DFT results

crystal; symmetry; case; measured; theory; calculated maximum bandgap in the neighbourhood of the Fermi energy [eV]; calculated gap between the highest occupied and lowest unoccupied levels [eV]
Tl3NbS4; I-43m; Hg substituting for Tl, 8.33% Hg; undoped Tl3NbS4 (I-43m): band gap = 2.58 eV; LDA; 0.913; 0.000